Compound & Case & Functional & Remark & Arrhenius activation energy of molecular desorption at 250 °C [eV] & log10 of the attempt frequency for molecular desorption in s⁻¹ at 250 °C & log10 of the first-order rate constant for molecular desorption in s⁻¹ at 150 °C & log10 of the first-order rate constant for molecular desorption in s⁻¹ at 250 °C & log10 of the first-order rate constant for molecular desorption in s⁻¹ at 350 °C \\
\hline
bare TiN(100) & bis(ethylcyclopentadienyl)ruthenium adsorbed on a full inhibitor layer of (dimethylamino)dimethyl(octyl)silane (bound by SiMe2(nOct)(NMe2) → SiC12H28N* + ½ H2; 1.1 per nm²), less one molecule per cell,, 1.78 nm² cell & transition-state theory on r2SCAN+rVV10 & not checked against measurements; its electronic state is in doubt; with estimated vibrations & 1.17 & 18.2 & 4.3 & 7.0 & 8.8 \\